Simulation summary

When a free-standing (011) slab of monoclinic (P21/c) Hf0.5Zr0.5O2 with 8 cation layers (alternating Hf and Zr planes, 1 O per surface per 38 Å² cell replaced by 2 Cl each) is calculated with r²SCAN+rVV10 (remark: not checked against measurements), the mean cation Bader charge in cation layer 1 (counted from the face with the higher vacuum level) is 2.60 e, the mean cation Bader charge in cation layer 2 (counted from the face with the higher vacuum level) is 2.65 e, the mean cation Bader charge in cation layer 3 (counted from the face with the higher vacuum level) is 2.66 e, the mean cation Bader charge in cation layer 4 (counted from the face with the higher vacuum level) is 2.66 e, the mean cation Bader charge in cation layer 5 (counted from the face with the higher vacuum level) is 2.66 e and the mean cation Bader charge in cation layer 6 (counted from the face with the higher vacuum level) is 2.66 e. We ran r²SCAN+rVV10 on a free-standing (210) film of 8 cation layers cut from antipolar orthorhombic (Pbca) ZrO2 (indexed on a 10.1 × 5.3 × 5.1 Å cell, with 6 H2O taken up on each face per 74 Å² cell) (remark: not checked against measurements) and found that its mean cation Bader charge in cation layer 1 (counted from the surface, mean of both faces) is 2.70 e, its mean cation Bader charge in cation layer 2 (counted from the surface, mean of both faces) is 2.68 e, its mean cation Bader charge in cation layer 3 (counted from the surface, mean of both faces) is 2.68 e and its mean cation Bader charge in cation layer 4 (counted from the surface, mean of both faces) is 2.68 e.